Simulation summary

With r²SCAN+rVV10, we obtain for the band of the bend of OH bonded to two Hf (the 3rd highest in wavenumber of 3 such; one mode per cell) at the reacting site before the step O-H* + SiMe3(NMe2) → O-SiMe3* + HNMe2 on amorphous HfO2 surface with 6.7 OH groups per nm² (1.2 nm² surface cell) (remark: not checked against measurements; one small patch, and a learned potential made the glass) an I_IR per cell (E ⊥ surface) of 27 km/mol.
With r²SCAN+rVV10, we obtain for the band of the Si-O stretch of O bonded to Ga and Si (mixed with the Ga-O stretch of O bonded to Ga and Si; one mode per cell) at the reacting site after the step Ga-O-H* + HfCl4 → Ga-O-HfCl3* + HCl (earlier: GaMe3 binds at O-H and loses Me as CH4, then H2O replaces the grafted group's Me with OH, releasing CH4 (twice)) on α-cristobalite SiO2(101) with 4.9 single silanols per nm² (1.6 nm² cell) (remark: not checked against measurements; the product may have lower forms) an I_IR per cell (E ⊥ surface) of 300 km/mol.
With rev-vdW-DF2, we obtain for the band of the Hf-N stretch of N bonded to two C and Hf (mixed with the rock of CH3 bonded to C; 2 modes per cell) at the reacting site after the step Si-H* + Hf(NEtMe)4 → Si-Hf(NEtMe)3* + HNEtMe on Si0.5Ge0.5(100)-(2×1) with the single dangling bond of every dimer atom passivated by H (1.2 nm² surface cell) (remark: not checked against measurements; one random arrangement of the alloy; the product may have lower forms) an I_IR per cell (E ⊥ surface) of 1.1 km/mol.
Calculations on the band of the C-H stretch of CH3 bonded to N (one mode per cell) at the reacting site after the step O-H* + Hf(NMe2)4 → O-Hf(NMe2)3* + HNMe2 on 4H-SiC(0001) slab with one OH adsorbed on every first-layer Si atom (1.0 nm² surface cell) with rev-vdW-DF2 (remark: not checked against measurements; an idealized termination; the product may have lower forms) yield an I_IR per cell (E ⊥ surface) of 0.7 km/mol.
Calculations on the band of the scissor of NH2 bonded to Si (2 modes per cell) at the reacting site after the step N-H* + RuCp2 → N-Ru(C5H5)* + CpH on β-Si3N4(0001) with 6.0 NH2 and 6.0 NH per nm² (1.5 nm² cell) with r²SCAN+rVV10 (remark: not checked against measurements; the product may have lower forms) yield an I_IR per cell (E ⊥ surface) of 12 km/mol.
With rev-vdW-DF2, we obtain for the band of the symmetric C-H stretch of CH3 bonded to Ge (one mode per cell) at the reacting site before the step CH3* + H* → CH4(g) (at two bonded surface atoms (Ge-CH3 and Ge-H)) on Si(110) covered with hydrogen except at the reacting site (1.3 nm² surface cell) (remark: not checked against measurements) an I_IR per cell (E ⊥ surface) of 3.2 km/mol.
With GGA-PBEsol, we obtain for the band of the umbrella of CH3 bonded to N (2 modes per cell) at the reacting site before the step NMe2* → MeN=CH2* + H* (earlier: NMe2 is adsorbed alone) on bare Mo(110) surface (1.1 nm² surface cell) (remark: not checked against measurements) an I_IR per cell (E ⊥ surface) of 1.7 km/mol.
Calculations on the band of the bend of OH bonded to two Zr (the lower in wavenumber of 2 such; one mode per cell) at the reacting site before the step O-H* + O-HfCl3* → (O)2HfCl2* + HCl (earlier: HfCl4 binds at O-H and loses Cl as HCl) on hydroxylated monoclinic ZrO2(-111), with 4.5 bridging OH per nm² (1.3 nm² cell) with r²SCAN+rVV10 (remark: not checked against measurements) yield an I_IR per cell (E ⊥ surface) of 15 km/mol.